DFT results

crystal & symmetry & theory & result \\
\hline
ZrAu3Zn & C2/m & r2SCAN & interband ε2 (0.5 eV) 31; interband ε2 (0.75 eV) 29; interband ε2 (1 eV) 31; interband ε2 (1.25 eV) 36; interband ε2 (1.5 eV) 27; interband ε2 (2 eV) 23 \\
Zr2TiSi2 & P4/mbm & r2SCAN & states at the Fermi level 0.39 per eV per atom \\